First-principles data

With r2SCAN+U, we obtain for orthorhombic MnInO₂(BO₃) (Pnna, no. 52) a formation energy of -2.12 eV/atom.